At the HSE06-D3(BJ)//r²SCAN+rVV10 level, the reaction O-SiH3* + NH2 → O-SiH2* + NH3 (hydrogen abstraction by a radical; following O-H* + SiH3(NiPr2) → O-SiH3* + HNiPr2; the grafted Si is bonded to one O of the surface) on α-cristobalite SiO₂(101) surface with 4.9 single silanol groups/nm² (cell area 1.63 nm²) (remark: not checked against measurements; depends by tenths of an eV on whether the radical is hydrogen-bonded; depends on whether the radical takes a hydrogen bond) shows an activation barrier (from the adsorbed state) of 0.22 eV, a transition-state energy (relative to the separated reactants) of -0.25 eV, a reverse barrier (from the adsorbed products) of 1.16 eV and an overall barrier (largest rise from any state to a later one, desorption included) of 0.58 eV.